Compound; Space group; System; Theory; Remark; Result; lab value
WSe2; -; sheet; PBEsol; -; ionization energy 5.13 eV; -
monoclinic Ga3InAs4; Cm; Cm atomic arrangement with 46% mixed pairs; PBE+D4; doubtful: it includes the strain energy of another functional's geometry; energy relative to the Cm order with 42% unlike pairs -3.828 meV/atom; -
CuAu-I ordered GaInAs2; -; under 4.5 GPa; LDA; -; volume 23.4 Å³ per atom; -
orthorhombic perovskite barium titanate; -; -; GW (G0W0 from LDA); -; theoretical smallest direct gap 4.399 eV; BaTiO3 (tetragonal, P4mm): smallest direct gap 3.13 eV (single crystal, 298 K, from k^2 extrapolation, optical absorption edge)
rhombohedral CaSrNCl; R3m; +1.2% biaxial strain parallel to (0001); PET-OMAD-S (machine-learned potential); -; "energy relative to the unstrained cell 2.190 meV/atom; mean in-plane stress, positive in tension 1.410 GPa"; -
orthorhombic strontium hafnate; Pnma; -; PBEsol; -; volume 13.4 Å³ per atom; -
monoclinic lutetium niobate; P21; -; MACE-MPA-0 (machine-learned potential); -; bulk modulus 180 GPa; -
rhombohedral SnZnLi3; R3m; uniaxially strained by +1.2% along [0001]; PET-MAD-S 1.6 (machine-learned potential); -; volume 16.9 Å³ per atom; -
SiC7; P-43m; +2% biaxial strain in the (001) plane; PET-MAD-S 1.6 (machine-learned potential); -; "energy relative to the unstrained cell 14.13 meV/atom; mean in-plane stress, positive in tension 16.02 GPa"; -
trigonal Sc2YN3; P-3m1; uniaxially strained by +2% along [0001]; r2SCAN; -; "energy relative to the unstrained cell 5.879 meV/atom; uniaxial stress, positive in tension 7.600 GPa"; -
ferroelectric LiTaO3; R3c; -; BLYP; -; theoretical band gap 3.61 eV; band gap 4.7 eV
orthorhombic Mg2PbSeTe2; Imm2; -; PBEsol; -; formation energy -0.65 eV per atom; -
rhombohedral FeVO3; R-3; -; PBE+U; -; largest spin moment on one atom 4.240 μB; -
CaB2I8; P-3m1; -; PBE+D3(BJ); -; "density 3.913 g/cm³; mean distance to the nearest neighbour 2.320 Å; lattice constant a 7.695 Å; lattice constant c 8.912 Å; mean distance from the Ca site to its 6 nearest neighbours 3.131 Å"; -
orthorhombic Ta2CrCN2; Imm2; -; PBEsol; -; "density of states within about 0.2 eV of the Fermi level 0.397 states/eV per atom; spin polarisation near the Fermi level -0.06 %; largest spin moment on one atom 1.533 μB"; -
monoclinic ZnHg3S2Se2; Cm; -; MACE-MPA-0 (machine-learned potential); without LO-TO splitting; highest zone-center phonon 254 cm⁻¹; -
rhombohedral In2Ag; R3m; uniaxially strained by +0.75% along [11-20]; LDA; -; theoretical band gap 0.00 eV; unstrained In2Ag (C16, I4/mcm): band gap 0 eV (a metal, no gap)
tetragonal CdCaAg4La2; P4/mmm; -; MACE-MPA-0 (machine-learned potential); -; bulk modulus 48 GPa; -
anatase-type zirconia; I41/amd; -3% biaxial strain parallel to (110); PBE; doubtful; hole mass (harmonic mean over directions) 1.690 m_e; -
Mg6Sb3As; R-3m; -; r2SCAN; -; volume 27.4 Å³ per atom; -
TiSnS4; Cmmm; -; PBE; -; density of states within about 0.2 eV of the Fermi level 0.130 states/eV per atom; -
MgCd7Se3Te5; Cm; -; PBE; -; electron effective mass 0.07 electron masses; -
rhombohedral Fe2RuBiO6; R3; under 5 GPa; PET-OMat-S (machine-learned potential); not the ground state; volume 11.8 Å³ per atom; -
epsilon-Fe3Ge; -; -; MACE-MPA-0 (machine-learned potential); -; formation energy -0.08 eV per atom; -
tetragonal Al2CuNi; P4/mmm; +3% biaxial strain parallel to (001); PBE; -; "density of states within about 0.2 eV of the Fermi level 0.264 states/eV per atom; mean Fermi velocity 8.766 10⁵ m/s; energy relative to the unstrained cell 9.243 meV/atom; mean in-plane stress, positive in tension 3.774 GPa"; -
tetragonal NiW; P4/mmm; -3.6% biaxial strain parallel to (001); PET-OMat-S (machine-learned potential); -; "energy relative to the unstrained cell 28.70 meV/atom; mean in-plane stress, positive in tension -10.13 GPa"; -
rhombohedral AlGa6P3As4; R3m; uniaxially strained by -3% along [11-20]; r2SCAN; -; electron effective mass 0.29 electron masses; -
orthorhombic Al4AsPSb2; Fmm2; -; PW91; -; hole mass (harmonic mean over directions) 0.358 m_e; -
trigonal Al2GaAs3; P3m1; ε_biax = +2.4% in the (0001) plane, all other strains zero; r2SCAN; -; lowest optical phonon at the zone centre (negative if imaginary) 65.73 cm⁻¹; -
spinel ZnCr2S4; Fd-3m; -; PBE; -; formation energy -0.80 eV per atom; -
MgHg2S2Se; P3m1; -; SevenNet-0 (machine-learned potential); -; "shear modulus (Hill average) 10.11 GPa; Young's modulus (Hill average) 28.16 GPa; elastic constant C11 62.94 GPa; elastic constant C12 35.96 GPa; elastic constant C13 31.63 GPa; elastic constant C33 69.17 GPa"; -
rhombohedral In3Au2Pd; R3m; -; PET-OMat-S (machine-learned potential); -; formation energy -0.22 eV per atom; -